K₃LiGe₄ (Pnma, no. 62), Na-for-K substitution (Na_K) (16-fold site), substitution level 1/12
functional: MACE-MPA-0 (machine-learned potential)
substitutional energy: 0.4 eV

GeSi₄C (P3m1, no. 156), As-for-Ge substitution (As_Ge), substitution level 1/4
functional: LDA
substitutional energy: 1.0 eV

Co₂Ni₃Si₁₀ (C2/m, no. 12), Pt-for-Ni substitution (Pt_Ni) (site 2 of 2), substitution level 1/6
functional: PBE
substitutional energy: 0.0 eV

SrSO₃ (P2₁/m, no. 11), B-for-S substitution (B_S), substitution level 1/6
functional: PBEsol
substitutional energy: -0.6 eV

Hf₂ZrS₅Se (P3m1, no. 156), Sb-for-Se substitution (Sb_Se), substitution level 1/4
functional: r²SCAN+D3(BJ)
substitutional energy: 2.8 eV

TaN (P-62m), O substituting for N, 1 in 18
functional: MACE-MPA-0 (machine-learned potential)
substitutional energy: -1.2 eV

SnSSe (I4₁md, no. 109), In-for-Sn substitution (In_Sn), substitution level 1/8
functional: AM05
remark: doubtful: it includes the strain energy of another functional's geometry
substitutional energy: 0.6 eV

ZnSb2O4 (P42/mbc), Cu substituting for Zn, 1 in 4
functional: revPBE+D3(BJ)
substitutional energy: 2.5 eV

Li₉Al₄ (P1̄, no. 2), Hg-for-Al substitution (Hg_Al) (site 1 of 2), substitution level 1/8
functional: PBE
remark: doubtful: it includes the strain energy of another functional's geometry
substitutional energy: -0.4 eV

WSeS (P3m1, no. 156), Ta-for-W substitution (Ta_W) (next to 6 S), substitution level 1/12
functional: rev-vdW-DF2
remark: doubtful: it includes the strain energy of another functional's geometry
substitutional energy: -1.1 eV

Ti₂WAl₉ (P4/mmm, no. 123), Ta-for-Ti substitution (Ta_Ti), substitution level 1/4
functional: PBEsol
substitutional energy: 0.9 eV

Pt₂S₂SeTe (P3m1, no. 156), Br-for-S substitution (Br_S) (site 2 of 2), substitution level 1/8
functional: PBE
remark: doubtful: it includes the strain energy of another functional's geometry
substitutional energy: 0.4 eV

In₂Al₄PAs₅ (P3m1, no. 156), Si-for-Al substitution (Si_Al) (next to 2 Al, 3 As and 3 P), substitution level 1/12
functional: PBEsol
substitutional energy: 0.9 eV

CaPd₂Ge₂ (I4/mmm, no. 139), Pb-for-Ge substitution (Pb_Ge), substitution level 1/10
functional: SCAN
remark: doubtful: it includes the strain energy of another functional's geometry
substitutional energy: 0.8 eV

Mg₄SSe₃ (Pm, no. 6), As-for-S substitution (As_S), substitution level 1/4
functional: vdW-DF-C09
remark: doubtful: it includes the strain energy of another functional's geometry
substitutional energy: 3.7 eV

InSb (Cmcm, no. 63), Sn-for-In substitution (Sn_In) (next to 6 Sb), substitution level 1/12
functional: PET-OMat-S (machine-learned potential)
substitutional energy: 0.1 eV